Simulation summary

AlN (P6_3mc, #186), cleavage fracture along a (10-10) sheet of Li_i defects, wurtzite structure, 1.62 Li per nm² or 1 per 4 primitive cells of the plane, neutral cell, cut between atomic planes 1.79 Å apart, with Al and N outermost on both sides by r²SCAN (remark: not checked against measurements; may depend on the slab's thickness) => change in relaxed cleavage energy per lithium atom (energy of segregation from the crystal to the cleaved surface, negative means embrittlement) -4.82 eV, change in relaxed work of separation ΔW_sep/W_sep,0 relative to the pure crystal -25.8 %, relaxed W_sep (total for the two surfaces) 3.59 J m-2